1. Ba3HfSnPbO9 [P3m1]: MACE-MPA-0+D3(BJ) (machine-learned potential) Hill-averaged shear modulus G_H 80.38 GPa, Young's modulus E in the Hill approximation 202.0 GPa, second-order elastic constant C11 243.0 GPa, second-order elastic constant C12 83.47 GPa, second-order elastic constant C13 88.26 GPa, second-order elastic constant C33 238.3 GPa